Calculated properties

Crystal & Method & Shortest nearest-neighbor distance across the interface [angstrom] & Interface dipole barrier [eV] \\
\hline
orthorhombic V$_{2}$B$_{3}$(010)/hexagonal WSe$_{2}$(0001) & r2SCAN+rVV10 & 2.44 & 0.226 \\